Computed values

crystal	symmetry	system	method	calculated VBM–CBM gap [eV]
TaW3Mo4Ru4Pt4	Immm	-4.5% biaxial strain in the (001) plane	r2SCAN+SOC	0.00